Calculated properties

lithium uranium nitride (LiUN2) [I4_1/amd]
functional: DFT (r2SCAN)
average electron effective mass: 5.90 m0

SrBiBS4 [P21/m]
functional: DFT (r2SCAN)
average electron effective mass: 0.61 m0